{"formula": "BaLa3Ga4", "sg": "Pmmm", "case": "(001) slab", "xc": "r2SCAN+rVV10", "specific surface energy [J/m²]": 0.45}
{"formula": "Tl11Nb8Se16", "sg": "R3m", "case": "(0001) slab", "xc": "r2SCAN+rVV10", "specific surface energy [J/m²]": 0.23}
{"formula": "Mg26BeO27", "sg": "Fm-3m", "case": "(100) slab", "xc": "r2SCAN+rVV10", "specific surface energy [J/m²]": 1.23}
{"formula": "Ni6P2S", "sg": "P-62m", "case": "(21-31) slab, treated as non-magnetic", "xc": "r2SCAN+rVV10", "specific surface energy [J/m²]": 0.97}
{"formula": "MgIr2PtGaGe", "sg": "Pnma", "case": "(001) surface", "xc": "r²SCAN", "specific surface energy [J/m²]": 1.09}
{"formula": "GaB4As5", "sg": "I-4m2", "case": "(101) slab", "xc": "r2SCAN+rVV10", "remark": "may be polar", "specific surface energy [J/m²]": 1.42}
{"formula": "KCo2Al9", "sg": "P6/mmm", "case": "(10-10) slab, treated as non-magnetic", "xc": "r²SCAN", "specific surface energy [J/m²]": 1.22}
{"formula": "TiBeGa", "sg": "P6_3/mmc", "case": "(10-13) slab", "xc": "r²SCAN", "specific surface energy [J/m²]": 2.14}
{"formula": "CaLaAlSiTe2", "sg": "R-3m", "case": "(0001) slab", "xc": "r2SCAN+rVV10", "specific surface energy [J/m²]": 0.14}
{"formula": "CrIn2SnAs4", "sg": "I-42m", "case": "(110) slab", "xc": "r2SCAN+rVV10", "specific surface energy [J/m²]": 0.73}
{"formula": "KIn2VN4", "sg": "P3_121", "case": "(10-11) slab", "xc": "r²SCAN", "remark": "may be polar", "specific surface energy [J/m²]": 1.12}
{"formula": "Ni5Be4Si2", "sg": "Immm", "case": "(123) slab, treated as non-magnetic", "xc": "r²SCAN", "specific surface energy [J/m²]": 2.01}